First-principles data

Q: What does PBEsol against the same mixture give for tetragonal Ba2Cu3O4Br2 [I4/mmm] (compare: mixture)?
A: The PBEsol decomposition energy ΔE_decomp (compound minus competing-phase mixture) is 6 meV per atom.